crystal & symmetry & case & method & average volume per atom [Å^3/atom] \\
\hline
Nb2CuCS2 & No. 156 & - & PET-OMAD-S (machine-learned potential) & 14.3 \\
CoGaAl2 & No. 63 & - & DFT (PBEsol) & 13.8 \\
Al3PAs2 & No. 156 & (0001) biaxial strain, ε = +0.8% & GFN1-xTB (tight binding) & 21.8 \\
NbMo2Se2Te4 & P3m1 & - & rVV10 & 25.9 \\
CaMg2Ag3 & P4/mmm & - & MACE-MPA-0 (machine-learned potential) & 20.8 \\
Cu4TiS4 & I-42m & - & PET-OMAD-S (machine-learned potential) & 16.7 \\
CuAu-ordered InGaP2 & P-4m2 & -0.5% uniaxial strain along [001] & DFT (PBEsol) & 22.6 \\
HgGa4Sb4Te & No. 160 & - & PET-OMat-S (machine-learned potential) & 31.3 \\